| compound | case | method | remark | Eb (>0 bound) vs. interstitial H at 5.7 Å in a-Si₃N₄, EF at mid-gap of Al₀.₂₅Ga₀.₇₅N [eV] |
|---|---|---|---|---|
| near-interface Si dangling bond (three N neighbours) with an extra H, Si₃N₄ on polar-face Al₀.₂₅Ga₀.₇₅N | 5.1 Å deep in a-Si₃N₄ on N-face Al₀.₂₅Ga₀.₇₅N (0001̄), interface 2 | HSE | one site in one model; a lower structure may be missing; not checked against measurements | 1.27 |